DFT results

| formula | space group | functional | result |
|---|---|---|---|
| HfRuIBr5 | Cm | HSE06+D3 | mean interatomic distance between iodine and its 2 nearest neighbouring atoms 2.756 Å; mean interatomic distance between bromine and its 2 nearest neighbouring atoms 2.570 Å |
| monoclinic Sc4O4IBr3 | Cm, #8 | r2SCAN+D3(BJ) | mean interatomic distance between iodine and its 2 nearest neighbouring atoms 2.878 Å; mean interatomic distance between bromine and its 2 nearest neighbouring atoms 2.936 Å |
| Y2Cl2I3Br | P1 | HSE06+D3 | mean interatomic distance between iodine and its 2 nearest neighbouring atoms 3.023 Å |
| orthorhombic Fr2LuAgI3Br3 | Fmm2, #42 | r²SCAN | mean interatomic distance between iodine and its 2 nearest neighbouring atoms 2.984 Å |